Calculated properties

* RbI2Br [Pnma]: G0W0 with spin-orbit coupling calculated band gap 3.41 eV
* KLiIn [I-42m]: HSE06 calculated band gap 0.44 eV
* CaZrO3 [R-3]: HSE06 calculated band gap 6.52 eV
* SnAu2Gd2 [P42/mnm]: r2SCAN calculated band gap 0.00 eV
* IrSeBr [C2/m]: HSE06 calculated band gap 1.78 eV
* GaNi2CaO6 [C2]: HSE06 calculated band gap 2.19 eV
* KBeBi [P63/mmc]: HSE06 calculated band gap 1.25 eV
* InCoHf6 [P4mm]: r2SCAN calculated band gap 0.00 eV
* Tl2TeCl4 [P4/mmm]: HSE06 calculated band gap 2.00 eV
* GaLi2BO4 [C2221]: HSE06 calculated band gap 6.37 eV
* MnCoF6 [R-3]: PBE+U calculated band gap 1.46 eV
* Li2RbSbS4 [I-42m]: DD-r2SCANH with spin-orbit coupling calculated band gap 4.24 eV
* RbBiCu2F8 [I422]: HSE06 calculated band gap 4.72 eV
* BiAuSrBa [F-43m]: HSE06 calculated band gap 0.70 eV
* Co3Li8S8 [R3m]: r2SCAN calculated band gap 0.00 eV
* TiNaH4 [P4/nbm]: r2SCAN calculated band gap 1.03 eV
* CaTiIrO6 [P21]: r2SCAN+rVV10 calculated band gap 0.00 eV
* MgLa2O4 [Cmce]: r2SCAN calculated band gap 3.63 eV
* FeLiF4 [Pbcn]: HSE06 calculated band gap 5.29 eV
* Al9Pd8Sr2 [R-3m]: PBE calculated band gap 0.00 eV
* Bi2RbIF6 [C2/m]: r2SCAN+rVV10 calculated band gap 3.25 eV
* c-zirconium(IV) nitride: HSE06 calculated band gap 1.56 eV [measured: band gap = 1.6 eV (cubic Th3P4 type, direct; spectroscopy combined with theory, soft X-ray spectroscopy)]
* Al2Cu3Gd [Cmmm]: r2SCAN calculated band gap 0.00 eV
* Pb2O(SeO4) [C2/m]: HSE06 calculated band gap 3.64 eV